Computed values

compound	case	theory	remark	core-level Mo 3d5/2 binding energy (from the Fermi level, calibrated to one measured line) [eV]	core-level Mo 3d5/2 binding-energy shift (relative to the substrate's own line) [eV]	initial-state part of the Mo 3d5/2 shift (relative to the substrate's own line) [eV]	final-state (screening) part of the Mo 3d5/2 shift (relative to the substrate's own line) [eV]
clean (110) surface of molybdenum	Mo atom (in ClMoO2; bonded to 2 O and Cl, and to 3 Mo of the surface) of reacted MoO2Cl2 (split into ClMo (on Mo), 2 × O (on Mo) and Cl (on Mo)), surface concentration Γ = 0.89 nm⁻²	r2SCAN ΔSCF on r2SCAN+rVV10 geometries	its lab check passed, but had no case like this; other products may be lower; less sure for a transition metal in a compound	227.79	-0.10	0.11	-0.21